DFT results

| Crystal | Space group | Method | Magnetic moment [μB per atom] |
|---|---|---|---|
| Na6Pd2As | P-62m | DFT (r2SCAN) | 0.00 |
| CaSi2H4I2 | P3m1 | rev-vdW-DF2 | 0.00 |